Relaxed structures from a DFT study of the reaction O-H* + Cu(acac)2 → O-Cu(acac)* + Hacac (first ligand exchange) on hydroxylated monoclinic HfO2(-111), with 2.3 terminal OH and 2.3 bridging OH per nm²

They can include metastable forms and reference structures, such as a clean host or a free molecule. Learned potentials proposed many of the starting structures, and made any amorphous part.

A slab (C5CuH18Hf36O80, net moment 1 μB), relaxed in r2SCAN+rVV10 with the first 45 atoms held:
140
Lattice="11.8704 0 0 -4.9449 11.0328 0 0 0 30" pbc="T T F"
H 5.751 0.775 6.004
H 0.148 4.439 6
H 6.411 8.122 6.001
O 6.536 0.742 6.556
O 0.933 4.409 6.553
O 7.196 8.091 6.554
H 7.313 2.317 6.789
H 1.708 5.995 6.787
H -3.897 9.674 6.787
O 7.827 3.063 7.194
O 2.221 6.74 7.193
O -3.384 10.418 7.194
O 10.59 0.437 7.717
O 4.985 4.115 7.717
O -0.62 7.793 7.717
O 4.18 0.523 7.891
O -1.425 4.201 7.891
O 4.84 7.878 7.891
O 1.743 1.992 8.309
Hf 9.5 2.307 8.263
O 8.008 5.67 8.308
Hf 3.895 5.984 8.263
O 2.403 9.348 8.307
Hf -1.71 9.662 8.263
Hf 6.26 0.164 8.485
O 8.253 0.694 8.528
Hf 3.756 2.563 8.468
Hf 0.655 3.841 8.484
O 2.648 4.372 8.528
Hf -1.849 6.241 8.467
Hf 6.92 7.519 8.484
O -2.957 8.05 8.527
Hf 4.416 9.918 8.467
Hf 0.508 0.409 8.787
Hf 6.774 4.087 8.787
Hf 1.168 7.764 8.787
O 5.817 2.116 9.188
O 0.213 5.793 9.187
O 6.478 9.47 9.187
O -0.556 2.245 9.378
O 5.71 5.923 9.378
O 0.104 9.6 9.378
O 8.502 3.201 9.728
O 2.897 6.879 9.728
O -2.708 10.556 9.728
O 3.702 2.768 10.435
O -1.908 6.441 10.431
O 4.36 10.119 10.435
O 6.615 0.157 10.792
O 1.007 3.823 10.788
O 7.273 7.504 10.786
O 0.204 0.297 10.938
O 6.469 3.971 10.94
O 0.863 7.659 10.943
Hf 5.49 1.975 11.293
Hf -0.111 5.656 11.292
Hf 6.154 9.331 11.293
Hf -0.272 2.273 11.542
Hf 5.994 5.953 11.545
O 4.222 0.414 11.601
O -1.382 4.089 11.614
O 4.886 7.769 11.618
Hf 0.392 9.639 11.578
O 9.617 1.68 11.675
Hf 8.512 3.495 11.748
O 4.021 5.359 11.681
O -1.584 9.034 11.688
Hf 2.902 7.186 11.759
Hf -2.689 10.849 11.755
Hf 8.359 0.108 11.985
Hf 2.757 3.8 11.98
Hf -2.849 7.469 11.979
O 8.032 5.466 12.35
O 1.77 1.79 12.351
O 2.425 9.161 12.356
O 7.226 1.95 12.535
O 1.63 5.634 12.496
O -3.971 9.308 12.508
O -1.06 6.675 12.836
O 5.218 10.361 12.843
O 4.554 2.986 12.855
O -0.288 2.52 13.573
O 5.982 6.205 13.575
O 0.37 9.934 13.602
O 8.806 3.521 13.915
O 3.199 7.198 13.922
O -2.397 10.883 13.947
O 2.419 3.673 14.062
O -3.192 7.322 14.069
O 3.104 11.028 14.084
Hf 1.473 1.678 14.492
Hf 7.733 5.362 14.509
Hf 2.095 9.069 14.549
O -0.009 5.056 14.73
O 6.261 8.744 14.733
Hf 7.599 1.931 14.769
Hf 4.491 3.227 14.811
Hf 1.984 5.609 14.787
Hf -1.113 6.878 14.797
Hf -3.614 9.275 14.778
Hf 5.161 10.556 14.805
O 5.61 1.415 14.897
O 0.248 0.088 15.029
Hf -1.256 3.467 15.03
O 6.519 3.774 15.004
Hf 4.998 7.149 15.028
O 0.894 7.43 14.985
Hf -0.61 10.811 15.171
O 9.666 1.575 15.418
O 4.054 5.247 15.418
O -1.565 8.879 15.385
O 3.236 1.723 15.55
O -2.344 5.335 15.575
O 3.939 9.02 15.575
O 0.421 2.72 16.102
O 6.677 6.389 16.096
O 1.124 10.02 16.053
H 0.937 3.49 16.47
H 7.196 7.147 16.481
O 1.698 5.006 16.724
O 7.989 8.65 16.722
O 7.485 1.405 16.815
H 8.36 1.37 17.214
H 2.509 4.956 17.237
H -3.042 8.505 17.168
Cu 6.18 0.16 17.496
O -0.748 11.007 17.503
H 1.74 1.331 17.576
H -3.305 10.614 17.722
C 1.987 0.486 18.226
C 3.458 0.461 18.447
H 1.446 0.611 19.162
O 6.321 0.771 19.262
C 3.975 0.949 19.645
C 5.329 1.055 20.002
H 3.253 1.277 20.379
H 6.319 2.443 21.268
C 5.688 1.558 21.37
H 6.284 0.8 21.881
H 4.814 1.798 21.969

A slab (C5CuH18Hf36O80, net moment 1 μB), relaxed in r2SCAN+rVV10 with the first 45 atoms held:
140
Lattice="11.8704 0 0 -4.9449 11.0328 0 0 0 30" pbc="T T F"
H 5.751 0.775 6.004
H 0.148 4.439 6
H 6.411 8.122 6.001
O 6.536 0.742 6.556
O 0.933 4.409 6.553
O 7.196 8.091 6.554
H 7.313 2.317 6.789
H 1.708 5.995 6.787
H -3.897 9.674 6.787
O 7.827 3.063 7.194
O 2.221 6.74 7.193
O -3.384 10.418 7.194
O 10.59 0.437 7.717
O 4.985 4.115 7.717
O -0.62 7.793 7.717
O 4.18 0.523 7.891
O -1.425 4.201 7.891
O 4.84 7.878 7.891
O 1.743 1.992 8.309
Hf 9.5 2.307 8.263
O 8.008 5.67 8.308
Hf 3.895 5.984 8.263
O 2.403 9.348 8.307
Hf -1.71 9.662 8.263
Hf 6.26 0.164 8.485
O 8.253 0.694 8.528
Hf 3.756 2.563 8.468
Hf 0.655 3.841 8.484
O 2.648 4.372 8.528
Hf -1.849 6.241 8.467
Hf 6.92 7.519 8.484
O -2.957 8.05 8.527
Hf 4.416 9.918 8.467
Hf 0.508 0.409 8.787
Hf 6.774 4.087 8.787
Hf 1.168 7.764 8.787
O 5.817 2.115 9.188
O 0.213 5.793 9.187
O 6.478 9.47 9.187
O -0.555 2.245 9.378
O 5.71 5.923 9.378
O 0.105 9.6 9.378
O 8.502 3.201 9.729
O 2.897 6.879 9.728
O -2.708 10.556 9.728
O 3.7 2.763 10.431
O -1.909 6.438 10.432
O 4.363 10.127 10.441
O 6.62 0.148 10.794
O 1.005 3.823 10.78
O 7.271 7.513 10.794
O 0.203 0.295 10.938
O 6.471 3.98 10.943
O 0.865 7.654 10.937
Hf 5.501 1.977 11.293
Hf -0.113 5.649 11.288
Hf 6.14 9.338 11.305
Hf -0.274 2.274 11.544
Hf 0.392 9.631 11.541
O 4.226 0.413 11.601
O -1.383 4.093 11.619
Hf 6.001 5.958 11.57
O 4.882 7.767 11.613
O 9.623 1.685 11.688
O 4.021 5.355 11.681
O -1.59 9.035 11.677
Hf -2.692 10.857 11.738
Hf 8.503 3.514 11.77
Hf 2.912 7.169 11.752
Hf 8.371 0.121 12.003
Hf 2.757 3.79 11.972
Hf -2.852 7.458 11.98
O 1.765 1.792 12.345
O 8.023 5.487 12.371
O 2.431 9.145 12.355
O 7.236 1.958 12.51
O 1.627 5.62 12.496
O -3.973 9.311 12.523
O 4.548 2.998 12.84
O -1.05 6.683 12.833
O 5.214 10.342 12.88
O -0.284 2.535 13.572
O 5.961 6.228 13.602
O 0.378 9.894 13.57
O 8.795 3.526 13.937
O 3.179 7.177 13.921
O -2.378 10.891 13.901
O 2.417 3.644 14.064
O -3.168 7.351 14.082
O 3.085 11.029 14.091
Hf 1.469 1.692 14.502
Hf 2.124 9.026 14.49
Hf 7.679 5.423 14.608
O 5.599 1.385 14.735
O -0.015 5.06 14.713
Hf -3.586 9.313 14.718
Hf 7.592 1.936 14.801
Hf 4.493 3.2 14.8
Hf 1.971 5.588 14.766
Hf -1.108 6.876 14.792
O 6.285 8.758 14.849
O 0.266 0.099 14.943
Hf 5.162 10.567 14.867
Hf -1.275 3.471 15.022
O 6.495 3.766 15.023
O 0.901 7.437 15.031
Hf -0.586 10.829 15.036
Hf 4.965 7.096 15.123
O 9.66 1.577 15.444
O 4.027 5.205 15.395
O -1.536 8.917 15.38
O 3.891 9.023 15.505
O 3.263 1.661 15.576
O -2.328 5.355 15.591
O 0.404 2.705 16.096
O 6.708 6.433 16.095
O 1.078 10.058 16.107
H 0.924 3.464 16.479
H 1.599 10.812 16.491
O 7.285 1.339 16.738
O 1.695 4.968 16.708
O -3.664 8.915 16.808
Cu 6.538 8.126 17.122
H -2.838 8.518 17.096
H 2.534 4.862 17.164
H 8.088 1.315 17.262
O 5.889 9.993 17.414
O 4.78 7.444 17.532
H 2.105 7.095 17.808
H 10.14 1.328 17.921
C 3.934 8.053 18.302
C 5.002 10.278 18.286
C 2.736 7.257 18.688
C 9.949 0.663 18.767
C 4.069 9.355 18.773
H 3.042 6.27 19.037
H 9.034 0.933 19.292
H 10.795 0.784 19.45
H 2.146 7.757 19.451
H 3.326 9.71 19.471
